First-principles data

## zirconium interfacial diffusion at the coincidence-lattice interface of Cu(111) against Ru(0001), domain matching at 13:12 surface unit cells, 16.1° twist, Ru carrying strains of -2.7% and -2.7%
DFT (PBEsol) results
remark: the same calculation in r2SCAN missed its lab check; an idealized interface
energy of the substitutional Zr above the most stable state of Zr there: 0.00 eV
energy of the pair of substitutional Zr and a vacancy on Cu sites above the most stable state of Zr there: 0.63 eV